- α-cristobalite SiO2(101) (Si-H coverage 4.9 nm⁻²), reaction Si-H* + aniline → Si-NHPh* + H2, 1.63 nm² slab cell, gas phase at 10 Pa: transition-state theory on HSE06-D3(BJ)//r2SCAN+rVV10 (remark: not checked against measurements) log10 of the rate constant of desorption of the gaseous product in s⁻¹ (250 °C) 11.9
- amorphous Al2O3 film surface with an areal OH density of 7.2/nm², reaction [C6H5S]* + MoCl5 → Cl* + [C6H5S]MoCl4 at a full inhibitor layer of benzenethiol (bound by PhSH + OH* → C6H5S* + H2O; 2.7 per nm²), less one molecule per cell,, 1.11 nm² slab cell, gas phase at 10 Pa: transition-state theory on HSE06-D3(BJ)//r2SCAN+rVV10 (remark: not checked against measurements; one patch of a glass that a learned potential made; the slab has a lower form; with estimated vibrations) log10 of the rate constant of desorption of the gaseous product in s⁻¹ (400 °C) 13.0
- (0001) surface of β-Si3N4 bearing 6.0 chlorine atoms and 6.0 NH groups per square nanometer, reaction Cl* + SiMe3(NMe2) → NMe2* + SiMe3Cl (SiMe3(NMe2) = (dimethylamino)trimethylsilane), 1.50 nm² slab cell, gas phase at 10 Pa: transition-state theory on HSE06-D3(BJ)//r2SCAN+rVV10 (remark: not checked against measurements) log10 of the rate constant of desorption of the gaseous product in s⁻¹ (250 °C) 13.0